Calculated properties

Formula & System & Theory & Remark & Result \\
\hline
acetylacetone (enol) adsorbed on amorphous HfO2 with 6.7 F per nm² & undissociated, 0.84 molecules/nm² & HSE06-D3//r²SCAN+rVV10 & not checked against measurements; one small patch, and a learned potential made the glass; the surface is metastable, as it has a lower form & adsorption energy (negative if bound) -1.72 eV \\
Hf(NMe2)4 adsorbed on Mo(110), with half a layer of O in threefold hollows (2×1) & undissociated, 0.89 molecules/nm² & RPA@PBEsol//r²SCAN+rVV10 & not checked against measurements; partly dissociated, with a bond stretched by over 18%; at best metastable, as a reacted form is lower in r2SCAN+rVV10 & adsorption energy (negative if bound) -3.15 eV \\
Sn(OMe)4 adsorbed on hydroxylated α-Al2O3(0001), with 15.3 bridging OH per nm² & coverage 0.73 per nm², intact & r²SCAN+rVV10 & not checked against measurements & adsorption energy (negative if bound) -2.08 eV \\
MeNH2 adsorbed on α-quartz SiO2(0001) with 9.7 geminal silanols per nm² & undissociated, 0.70 molecules/nm² & HSE06-D3//r²SCAN+rVV10 & the same calculation in r2SCAN+rVV10 missed its lab check & adsorption energy (negative if bound) -0.72 eV \\
cod adsorbed on Al/Ir-terminated IrAl(110) & cod: 1,5-cyclooctadiene & optB88-vdW//rev-vdW-DF2 & the same calculation in rev-vdW-DF2 missed its lab check & adsorption energy (negative if bound) -1.66 eV; formation energy (against CH4(g) and H2(g)) 6.46 eV \\
Sn(NMe2)4 adsorbed on hydroxylated monoclinic ZrO2(-111), with 4.5 bridging OH per nm² & undissociated, 0.75 molecules/nm² & ωB97M-V//r²SCAN+rVV10 & not checked against measurements; a bond of the surface opens & adsorption energy (negative if bound) -2.38 eV \\
AlI adsorbed on Al-terminated γ-TiAl(110) & - & rev-vdW-DF2 & this method missed its lab check & adsorption energy (negative if bound) -2.47 eV; formation energy (against Al(s), HI(g) and H2(g)) -1.97 eV \\
H₂O on OH/H-terminated AlN(10-10), one OH per top Al and one H per top N & undissociated, 1.08 molecules/nm² & RPBE-D3//r²SCAN+rVV10 & not checked against measurements; the surface is metastable, as it has a lower form & adsorption energy (negative if bound) -0.47 eV \\
CH₃NCH₂ on Co(0001) & - & optB88-vdW//rev-vdW-DF2 & the same calculation in rev-vdW-DF2 missed its lab check & adsorption energy (negative if bound) -1.40 eV; formation energy (against CH4(g), NH3(g) and H2(g)) 1.65 eV \\
SiMe3Cl adsorbed on Ru(0001), with a full layer of H in fcc hollows & undissociated, 0.99 molecules/nm² & vdW-DF2 & not checked against measurements & adsorption energy (negative if bound) -0.37 eV \\
Si₃H₈ on Si-terminated Mo₃Si(110) & - & RPBE//rev-vdW-DF2 & the same calculation in rev-vdW-DF2 missed its lab check & adsorption energy (negative if bound) -0.95 eV; formation energy (against SiH4(g) and H2(g)) -0.75 eV \\
2,2,6,6-tetramethyl-3,5-heptanedione (enol) adsorbed on bare β-Mo2N(001) & undissociated, 0.69 molecules/nm² & rev-vdW-DF2 & the same calculation in r2SCAN+rVV10 missed its lab check; the surface is metastable, as it has a lower form & adsorption energy (negative if bound) -2.80 eV \\